First-principles data

Task: estimate the HSE06 result for interstitial Mn in Ge (at the measured lattice, charge +1, spin 2, about C3v symmetry, nucleus: Ge with 4 Ge at 2.43 to 2.44 Å, 5.02 Å from the atom with the most spin, mean of 3 alike) (remark: the isotropic part lacks core polarization).
Answer: smallest-magnitude principal value of the ⁷³Ge hyperfine tensor -1.49 MHz, ⁷³Ge principal hyperfine coupling constant of intermediate magnitude -1.49 MHz and largest-magnitude principal value of the ⁷³Ge hyperfine tensor -2.14 MHz

Q: What does r²SCAN with half a core hole give for an O atom (of a hydroxyl; neighbours Ga at 1.88 Å (which has 4 O), Ga at 1.90 Å (4 O); H at 1.003 Å; 1.0 Å from the defect) at interstitial H (charge +1; as a hydroxyl; nearest metals Ga at 2.4 Å, Ga at 2.5 Å, Zn at 2.8 Å, Zn at 2.8 Å and Ga at 3.0 Å) in amorphous gallium-zinc oxide (1:1 Ga:Zn) (1 eV broadening, energy scale calibrated to ZnO's measured peak) (remark: such values missed their lab check; a learned potential made the glass)?
A: The O K-edge onset energy (σ = 0.25 Mb) is 534.55 eV, the centre of gravity of the oxygen K-edge X-ray absorption spectrum over 528–548 eV is 540.61 eV, the O K-edge XAS peak position (1st of 2 peaks) is 539.8 eV and the energy of the 2nd of 2 peaks in the O K-edge XANES is 541.4 eV.